Task: estimate the HSE06+D3 result for GaInSeTe (space group #156) (-1.5% (0001) biaxial strain, out-of-plane dimension fixed) (remark: without LO-TO splitting).
Answer: highest Γ-point phonon frequency 263 cm^-1

Task: estimate the DFT-r2SCAN result for CuNi₂Ru (space group #187) (+1% (11-20) biaxial strain, out-of-plane dimension fixed) (remark: without LO-TO splitting).
Answer: highest Γ-point phonon frequency 267 cm^-1

Task: estimate the BLYP result for MoPt2-type Pt₂W (remark: without LO-TO splitting).
Answer: highest Γ-point phonon frequency 167 cm^-1

Task: estimate the DFT-PBEsol result for RuTaAs (space group #216) (remark: without LO-TO splitting).
Answer: highest Γ-point phonon frequency 248 cm^-1

Task: estimate the SevenNet-l3i5 (machine-learned potential) result for SrBiS2Cl (space group C2/m) (remark: without LO-TO splitting).
Answer: highest Γ-point phonon frequency 280 cm^-1

Task: estimate the DFT-HSE06 result for Ga₂S₂Te (space group #9) (uniaxially strained by -3% along [100]) (remark: without LO-TO splitting).
Answer: highest Γ-point phonon frequency 395 cm^-1

Task: estimate the MEAM (force field) result for Co₈Pd (space group #139) (biaxially strained by +2% in the (001) plane) (remark: without LO-TO splitting).
Answer: highest Γ-point phonon frequency 294 cm^-1

Q: What does N12 give for Pt₂YbSi₂ (space group #139) (remark: without LO-TO splitting)?
A: The highest Γ-point phonon frequency is 449 cm^-1.

Task: estimate the HISS+SOC result for ScCuS2 (space group P3m1) (remark: without LO-TO splitting).
Answer: highest Γ-point phonon frequency 381 cm^-1

Task: estimate the DFT-r2SCAN result for In₅PSb₄ (space group #160) (biaxially strained by +1.5% in the (0001) plane) (remark: without LO-TO splitting).
Answer: highest Γ-point phonon frequency 293 cm^-1

Task: estimate the DFT-HSE06 result for SnSc₂Se (space group #166) (at the lattice parameters of Sc₂GeSe) (remark: without LO-TO splitting).
Answer: highest Γ-point phonon frequency 280 cm^-1

Q: What does DFT-PBEsol give for AuLaSO₂ (space group #4) (-3.6% (001) biaxial strain, out-of-plane dimension fixed) (remark: without LO-TO splitting)?
A: The highest Γ-point phonon frequency is 578 cm^-1.

Task: estimate the PET-OMat-S (machine-learned potential) result for AlIn₂P₂Sb (space group #156) (at the lattice parameters of In₂GaP₂Sb) (remark: without LO-TO splitting).
Answer: highest Γ-point phonon frequency 325 cm^-1

Task: estimate the rVV10 result for Ta₂Se (space group #129) (uniaxially strained by -2.4% along [110]) (remark: without LO-TO splitting).
Answer: highest Γ-point phonon frequency 200 cm^-1

Task: estimate the DFT-PBEsol result for InScN₂ (space group #59) (remark: without LO-TO splitting).
Answer: highest Γ-point phonon frequency 568 cm^-1

Task: estimate the optB88-vdW result for SnCuAgTi (space group #216) (remark: without LO-TO splitting).
Answer: highest Γ-point phonon frequency 168 cm^-1